Within SevenNet-l3i5 (machine-learned potential), Pt$_3$Pd$_3$Fe$_2$ in No. 69 (remark: not the ground state) is found to have a transverse speed of sound in a polycrystal of 2.456 km/s and an elastic Debye temperature of 333.6 K. Rh21Ni2Pt in Immm was studied in PET-OMat-S (machine-learned potential), where its transverse speed of sound in a polycrystal equals 3.277 km/s and its elastic Debye temperature equals 451.5 K.